Calculated properties

According to r²SCAN+D4, Ac2HPO2 [Cmcm] has a shear modulus μ of 40 GPa and a Young's modulus E of 104 GPa.
According to r²SCAN, Reuss's bound at 300 K, γ-Y2Si2O7 has a r2SCAN Reuss-averaged bulk modulus at room temperature of 139.7 GPa. Experimentally, it has a bulk modulus of 112 GPa (γ, ceramic).
According to r2SCAN meta-GGA, Hf2ZrGeO8 [I-42m, No. 121] has a calculated electronic band gap of 4.82 eV.
According to HSE06 hybrid DFT, BaZnH(BO3) [P-6, No. 174] has a mean atomic volume of 13.3 A^3/atom.
At the HSE06 hybrid DFT level, MgCdSnGeP4 [I-4, No. 82] shows a magnetic moment of 0.00 μB per atom.
At the r2SCAN meta-GGA level, Si2OS3 [P-4n2, No. 118] shows a mass density of 2.07 g/cm3, an energy relative to competing phases of 39 meV per atom and an atomisation energy per atom of 4.79 eV/atom.
According to r2SCAN meta-GGA, CsCuTe2SeS [P212121, No. 19] has a shear modulus μ of 6 GPa and a Young's modulus E of 16 GPa.
According to DFT (PBEsol), LaZnAl3As4O [P3m1] has a calculated minimum direct band gap of 1.27 eV.
According to r²SCAN+rVV10, BiP (bismuth phosphide) [R3m, No. 160] has a formation energy of 0.06 eV/atom.
At the r2SCAN meta-GGA level, Ca3YCuSi7 (calcium yttrium copper silicide) [P-6m2, No. 187] (spin-orbit: if heavy) shows an ω_log (r2SCAN, with any SOC correction) of 19.8 meV, a clean-limit London penetration depth (r2SCAN, with any spin-orbit correction) of 75 nm, a r2SCAN superconducting coherence length in the clean limit, including any spin-orbit correction of 75 nm, a r2SCAN pairing gap variation over the Fermi surface, with spin-orbit correction if any of 28 % and a r2SCAN λ⟨ω²⟩ with spin-orbit correction where applied of 510 meV².
At the r²SCAN+U level, MgFeP2O7 [P-1, No. 2] shows a magnetic moment of 0.00 μB per atom.
According to DFT (PBEsol), the (110) surface of TiW [Fd-3m] has a WF of 4.58 eV.
According to r2SCAN meta-GGA, RhIr3Sb4Se4 [R3, No. 146] has a mean atomic volume of 20.1 A^3/atom.
At the r2SCAN meta-GGA level, Cu2BeSiO4 [Pc] shows a mean atomic volume of 9.7 A^3/atom.
At the HSE06 hybrid DFT level, ZrMo2O8 [P-3m1] shows a calculated minimum direct band gap of 4.69 eV.
According to r²SCAN+U, KCoMn2O6 (potassium cobalt manganese oxide) [C2/m, No. 12] has a mean atomic volume of 13.4 A^3/atom.
At the r2SCAN meta-GGA level, the (12-32) surface of LiLa2Mg16 [R3m] shows a specific surface energy of 0.87 J/m^2.
According to r²SCAN0, SrPrIO6 [P-31c, No. 163] (remark: 4f moments left out) has a magnetic moment of 0.00 μB per atom.
At the r2SCAN meta-GGA level, YGaH [Cmcm] shows a magnetic moment of 0.00 μB per atom.
According to r²SCAN+rVV10, Li5Ir4F (lithium iridium fluoride) [R-3m, No. 166] has a calculated electronic band gap of 0.00 eV.
According to r2SCAN meta-GGA, B20 MnSi [P213, No. 198] has a mass density of 5.83 g/cm3, an energy relative to competing phases of -11 meV per atom, an atomisation energy per atom of 4.28 eV/atom and a density of states at the Fermi level of 0.25 per eV per atom. In experiments on it, the density is 5.9 g/cm³ (288 K).
At the HSE06 hybrid DFT level, CdAs2 (cadmium arsenide) [Aea2, No. 41] shows a calculated electronic band gap of 1.53 eV. Experiment gives CdAs2 (I4122) a band gap of 1.0 eV (298 K).
According to r2SCAN meta-GGA, orthorhombic MgB12C2 has a mean atomic volume of 7.2 A^3/atom.
At the r²SCAN+U level, NaNpO4 [C2/m] shows a calculated minimum direct band gap of 1.69 eV.